compound; system; theory; remark; log10(r/s⁻¹) for barrier crossing per vacant site from the gas at 1 Torr and 25 °C; log10(r/s⁻¹) for barrier crossing per vacant site from the gas at 1 Torr and 250 °C; log10(r/s⁻¹) for barrier crossing per vacant site from the gas at 1 Torr and 600 °C
Si(100)-(2×1), with one F on each dimer atom; "etch step (*Ge)(*Si)(*SiF)SiF + HF(g) → (*Si)(*SiF)SiF2 + *GeH (HF breaking the Si-Ge back bond; Ge in place of one of the site's Si neighbours), 1.18 nm² cell"; transition-state theory on RPBE//r2SCAN+rVV10; r2SCAN+rVV10 missed its lab check on barriers; -21.0; -10.7; -5.2